[DFT-r2SCAN] tetragonal Np4 S10 U1 (I4/m): mean electron mass = 7.60 electron masses
[DFT-r2SCAN] monoclinic As2 O8 Pb1 Pu1 (C2/m): mean electron mass = 5.10 electron masses